DFT results

Cs4TlICl4 in I4/m was studied in DFT (LDA) (remark: doubtful: it includes the strain energy of another functional's geometry), where its alloy formation enthalpy from the I4 parent compounds Cs4TlCl5 and Cs4TlI5 equals 12.55 meV atom⁻¹.